| Crystal | Symmetry | Functional | Magnetisation [T] |
|---|---|---|---|
| Sr₂MnZrO₆ | Fm3̄m | r2SCAN+U | 0.00 |